Computed values

vdW-DF3-opt2 run on TaWMo2C4 in P3m1 finished: electronic density of states near the Fermi level (within about 0.2 eV) = 0.345 states/eV per atom
r²SCAN+rVV10 run on Cu2V in P6/mmm, no. 191, (10-10) face, 10.7 Å thick film finished: electronic density of states near the Fermi level (within about 0.2 eV) = 0.909 states/eV per atom
PBEsol+SOC run on Pt7Ni4 in P-1, (100) surface, 4.5 Å film finished: electronic density of states near the Fermi level (within about 0.2 eV) = 1.840 states/eV per atom, largest single-site spin moment (m_max) = 0.708 Bohr magnetons, maximum on-site orbital magnetic moment (absolute value) = 0.068 Bohr magnetons
HSE06 hybrid DFT run on Au5Ta in C2/m, no. 12, (100) face, 11.9 Å thick film finished: electronic density of states near the Fermi level (within about 0.2 eV) = 0.300 states/eV per atom
GGA-PBEsol run on AlTi4C2S in P-6m2, no. 187, (11-20) face, 7.8 Å thick film finished: electronic density of states near the Fermi level (within about 0.2 eV) = 0.574 states/eV per atom
r²SCAN+D3(BJ)-ATM run on Ti3Hf3GeSi2 in P-62m, no. 189, (10-10) face, 18.1 Å thick film finished: electronic density of states near the Fermi level (within about 0.2 eV) = 0.704 states/eV per atom
DFT-LDA run on V-phase AlSc2Si2, (100) face, 16.4 Å thick film finished: electronic density of states near the Fermi level (within about 0.2 eV) = 0.475 states/eV per atom
DFT-LDA run on AlTi3 in I4/mmm, no. 139, (100) face, 5.9 Å thick film finished: electronic density of states near the Fermi level (within about 0.2 eV) = 1.553 states/eV per atom
EV93 run on CuAu4 in I4/mmm, no. 139, (101) face, 11.3 Å thick film finished: electronic density of states near the Fermi level (within about 0.2 eV) = 0.296 states/eV per atom
DFT-LDA run on MgMnSi in P4/nmm, (100) surface, 9.5 Å film finished: electronic density of states near the Fermi level (within about 0.2 eV) = 0.768 states/eV per atom, degree of spin polarisation around EF = -10.17 %, largest single-site spin moment (m_max) = 2.262 Bohr magnetons
GGA-PBEsol run on Al3CoRu2 in P4/nmm, no. 129, (100) face, 6.2 Å thick film finished: electronic density of states near the Fermi level (within about 0.2 eV) = 0.955 states/eV per atom, degree of spin polarisation around EF = -24.73 %, largest single-site spin moment (m_max) = 0.748 Bohr magnetons
BEEF-vdW run on NiFe2 in Pnma, no. 62, (100) face, 10.0 Å thick film finished: electronic density of states near the Fermi level (within about 0.2 eV) = 0.916 states/eV per atom, degree of spin polarisation around EF = -67.92 %, largest single-site spin moment (m_max) = 2.959 Bohr magnetons
GGA-PBEsol run on Pt3Co in R-3m, no. 166, (11-20) face, 4.1 Å thick film finished: electronic density of states near the Fermi level (within about 0.2 eV) = 1.457 states/eV per atom, degree of spin polarisation around EF = -58.36 %, largest single-site spin moment (m_max) = 2.160 Bohr magnetons
GGA-PBEsol run on CuTaTi in P4/nmm, no. 129, (100) face, 9.5 Å thick film finished: electronic density of states near the Fermi level (within about 0.2 eV) = 1.011 states/eV per atom
r²SCAN+rVV10 run on MgScNi in P-62m finished: electronic density of states near the Fermi level (within about 0.2 eV) = 0.861 states/eV per atom
HSE06 hybrid DFT run on CuPdZrMg in F-43m, no. 216, (110) face, 11.3 Å thick film (remark: doubtful) finished: electronic density of states near the Fermi level (within about 0.2 eV) = 0.598 states/eV per atom
mBEEF run on Mo2VC2 in R-3m, no. 166, (11-20) face, 10.3 Å thick film finished: electronic density of states near the Fermi level (within about 0.2 eV) = 0.673 states/eV per atom
r2SCAN meta-GGA run on Ta2CN in Cmc2_1, no. 36, (110) face, 8.2 Å thick film finished: electronic density of states near the Fermi level (within about 0.2 eV) = 0.351 states/eV per atom
DFT-LDA run on hP6-WB2, (10-10) face, 10.1 Å thick film finished: electronic density of states near the Fermi level (within about 0.2 eV) = 0.232 states/eV per atom
GGA-PBEsol run on Hf2CN in P4/nmm, no. 129, (100) face, 9.7 Å thick film finished: electronic density of states near the Fermi level (within about 0.2 eV) = 0.397 states/eV per atom
BEEF-vdW run on Al2Ba3GeSi, film, in (100) orientation,, roughly 11 angstroms thick, using the ordered phase's crystallographic axes, outermost aluminum atoms replaced by zinc finished: electronic density of states near the Fermi level (within about 0.2 eV) = 0.716 states/eV per atom
GGA-PBEsol run on WK3S4 in I-43m, no. 217 finished: electronic density of states near the Fermi level (within about 0.2 eV) = 0.635 states/eV per atom, elastic tensor component C11 = 44.64 GPa, elastic tensor component C12 = 5.28 GPa, elastic tensor component C44 = -3.22 GPa
r2SCAN meta-GGA run on CoRh2W, film, in (100) orientation,, approximately 8 Å in thickness, {0001}-oriented in the parent hexagonal frame, molybdenum in place of the outermost cobalt finished: electronic density of states near the Fermi level (within about 0.2 eV) = 0.822 states/eV per atom, degree of spin polarisation around EF = -3.90 %, largest single-site spin moment (m_max) = 1.540 Bohr magnetons
HSE06 hybrid DFT run on ZnCuMg4, film, in (100) orientation,, t ≈ 13 Å, outermost Mg atoms replaced with In finished: electronic density of states near the Fermi level (within about 0.2 eV) = 0.315 states/eV per atom
AM05 run on Al in I4/mmm, no. 139, (110) face, 4.0 Å thick film (remark: doubtful) finished: electronic density of states near the Fermi level (within about 0.2 eV) = 0.539 states/eV per atom
r2SCAN meta-GGA run on Fe2La3N3P2 in I4/mmm, no. 139, (100) face, 5.6 Å thick film finished: electronic density of states near the Fermi level (within about 0.2 eV) = 0.314 states/eV per atom, degree of spin polarisation around EF = 29.01 %, largest single-site spin moment (m_max) = 2.422 Bohr magnetons
WC run on Ni3Ge2 in R-3m, no. 166, (0001) face, 18.3 Å thick film finished: electronic density of states near the Fermi level (within about 0.2 eV) = 0.599 states/eV per atom
GGA-PBEsol run on Co3Mo in Pmmn, no. 59, (100) face, 6.0 Å thick film finished: electronic density of states near the Fermi level (within about 0.2 eV) = 1.011 states/eV per atom, degree of spin polarisation around EF = -43.23 %, largest single-site spin moment (m_max) = 0.970 Bohr magnetons
HSE12s+SOC run on CrB-type YGe finished: electronic density of states near the Fermi level (within about 0.2 eV) = 0.405 states/eV per atom, average electron speed at the Fermi level = 5.755 10⁵ m/s
r2SCAN meta-GGA run on EuAuAs in P63/mmc, (11-20) surface, 8.8 Å film finished: electronic density of states near the Fermi level (within about 0.2 eV) = 0.775 states/eV per atom, degree of spin polarisation around EF = 91.04 %, largest single-site spin moment (m_max) = 6.912 Bohr magnetons
MS-B86bl run on Np in P4/nmm, no. 129, (100) face, 4.6 Å thick film finished: electronic density of states near the Fermi level (within about 0.2 eV) = 3.667 states/eV per atom
rev-vdW-DF2 run on Pt2HfScSr in I-4m2, no. 119, (100) face, 6.8 Å thick film finished: electronic density of states near the Fermi level (within about 0.2 eV) = 0.937 states/eV per atom